DFT results

## EuSn2P2 (R-3m, No. 166)
r2SCAN+rVV10 results
average net Bader charge per Eu atom: 1.36 e
average net Bader charge per Sn atom: 0.61 e
average net Bader charge per P atom: -1.29 e

## Zr3TiCu2 (P4/mmm)
r²SCAN results
theoretical band gap: 0.00 eV

## KOsCl6 (R-3, No. 148)
r2SCAN+rVV10 results
electron occupation of the 3p subshell per potassium atom: 6.0
centre of gravity of the occupied K 3p states with respect to the top of the valence band: -12.05 eV
electron occupation of the 5d subshell per osmium atom: 5.8
centre of gravity of the occupied Os 5d states with respect to the top of the valence band: -3.69 eV
electron occupation of the 3p subshell per chlorine atom: 5.3
centre of gravity of the occupied Cl 3p states with respect to the top of the valence band: -2.13 eV

## LuAlO3 (I4/mcm)
r2SCAN+SOC results
spin-splitting energy ΔE (VB): 0.00 meV
α (VB spin splitting): 0.00 eV Å
spin-orbit-induced spin splitting in the conduction band: 0.00 meV
coefficient α of the linear-in-k spin splitting in the conduction band: 0.00 eV Å

## HfTi2Rh (Immm)
r²SCAN results
ρλ product along the least favorable axis: 27.8 ×10⁻¹⁶ Ω m²

## Co5Mn3O16 (Cm, No. 8)
r2SCAN+U shifted to the HSE06 gap results
theoretical offset of the absorption onset above the band gap: 0.05 eV
optical absorption edge at 10 μm⁻¹ (direct transitions only): 2.36 eV
α at 589 nm (direct transitions only): 0.00 per μm
photovoltaic efficiency limit of a 0.5 μm film from direct optical transitions: 18.5 %

## Sr2RuZn6 (P-3m1)
r²SCAN results
cell volume per atom: 19.9 Å3/atom

## Ce2Pd4In5 (P21/m, No. 11)
r²SCAN results
electronic density of states at the Fermi level N(EF): 0.49 per eV per atom

## CaBiF5 (C2/c, No. 15)
r²SCAN results
theoretical minimum direct energy gap: 4.33 eV
theoretical electronic band gap Eg with SOC included: 3.78 eV

## V2WCr (Fm-3m)
r²SCAN results
V-projected spin moment magnitude from a calculation with spin-orbit coupling: 0.63 μB
Cr-projected spin moment magnitude from a calculation with spin-orbit coupling: 1.66 μB

## C14H15N3OS2 (P-1, No. 2)
r2SCAN+rVV10 results
cell volume per atom: 9.5 Å3/atom

## NiRhF6 (R-3, No. 148)
r2SCAN+U results
theoretical band gap: 0.46 eV